First-principles data

CdTe (No. 216), substitutional Zn solute on the Cd site at a coherent (111) twin boundary, rotational twin, defect charge q = 0 / PBEsol on r2SCAN geometries (remark: not checked against measurements) / E_seg at the site nearest the fault plane, negative for binding 0.009 eV / ΔE_seg (most favorable site near the fault, negative = segregation favored) 0.000 eV
Ru (No. 194), substitutional Ag on the Ru site at the maximum of the generalized stacking fault energy (GSFE) curve for 1/3[-12-10] slip on the (10-10) plane / RPBE on r2SCAN geometries (remark: not checked against measurements; the reference site may not be converged) / E_seg at the site nearest the fault plane, negative for binding -0.562 eV
SiC (No. 186), C occupying the Si lattice site at a (4,4)-type quadruple Shockley fault lying in the (0001) plane, 4H, Zhdanov sequence towards the Si face, q = 0 / PBEsol on rescaled r2SCAN geometries (VASP) (remark: not checked against measurements) / stacking-fault segregation energy (site closest to the fault plane, bulk k-site reference, negative if favorable) 0.042 eV / energy of segregation from the cubic site of the bulk crystal to the preferred site close to the fault (negative when bound) -0.014 eV
silver substituted for one ruthenium atom 0.2 Å beneath the CsCl-type RuSi(110) surface terminated by both ruthenium and silicon / rev-vdW-DF2 (remark: this method missed its lab check on pure metals; reference state: run without spin, though it may be magnetic) / solute segregation energy (zero at the corresponding site 4.2 Å deep, negative where this site is more stable) -1.99 eV
Mg in place of one Si atom 2.7 Å below the Si-terminated IrSi(011) surface, axes b < a < c / RPBE on rescaled rev-vdW-DF2 geometries (remark: the same calculation in rev-vdW-DF2 missed its lab check on pure metals; reference state: a whole plane shifted sideways, so it may depend on the slab's size) / solute segregation energy (zero at the corresponding site 4.5 Å deep, negative where this site is more stable) -0.38 eV
InN (No. 186), Te_N at the (10-10) IDB* inversion domain boundary, charge state +1 / PBEsol on r2SCAN geometries (remark: not checked against measurements) / E_seg at the site nearest the fault plane, negative for binding 0.038 eV / ΔE_seg (most favorable site near the fault, negative = segregation favored) -0.066 eV
InAs (No. 216), substitutional Ti solute on the In site at a coherent (111) twin boundary, rotational twin, defect charge q = +1 / r2SCAN (remark: not checked against measurements) / dopant segregation energy at the site closest to the fault plane, taken from the side of the polar fault with the lower dopant energy, negative values meaning segregation is favored -0.043 eV
AlN (No. 186), Se_N at the (10-10) IDB* inversion domain boundary, charge state +1 / HSE06 on r2SCAN geometries (remark: not checked against measurements) / E_seg at the site nearest the fault plane, negative for binding 0.117 eV / ΔE_seg (most favorable site near the fault, negative = segregation favored) -0.086 eV
Cu (No. 225), substitutional Os on the Cu site at the maximum of the generalized stacking fault energy (GSFE) curve for 1/2[1-10] slip on the (110) plane / RPBE on r2SCAN geometries (remark: not checked against measurements) / E_seg at the site nearest the fault plane, negative for binding 0.300 eV / ΔE_seg (most favorable site near the fault, negative = segregation favored) 0.019 eV
GaN (P63mc), interstitial Cu at the I2 stacking fault on (0001), charge +1 / PBEsol on r2SCAN geometries (remark: not checked against measurements) / minimum segregation energy over sites in the planar fault, for the side of the polar fault on which the defect has the lower energy, negative if bound to the fault -0.072 eV
Zn in place of one Co atom 0.1 Å below the Co/Si-terminated CoSi(100) surface / rev-vdW-DF2 (remark: this method missed its lab check on pure metals) / solute segregation energy (zero at the corresponding site 4.3 Å deep, negative where this site is more stable) -1.57 eV
B in place of one Ti atom 0.2 Å below the TiN(100) surface, B relaxes off the site / BEEF-vdW on rescaled rev-vdW-DF2 geometries (remark: the same calculation in rev-vdW-DF2 missed its lab check on pure metals; run without spin, though it may be magnetic; reference state: run without spin, though it may be magnetic) / solute segregation energy (zero at the corresponding site 4.2 Å deep, negative where this site is more stable) -0.29 eV